According to HSE06, a vacancy of O in hexagonal La2O3 in P-3m1 (charge -1, spin 1/2, on the O site with 6 La at a mean 2.73 Å, about C3v symmetry) (remark: this charge is never the stable one; the defect's images may have set the spin's place) has a spin population summed over all La atoms of 0.53 electrons and a spin population summed over all O atoms of 0.48 electrons.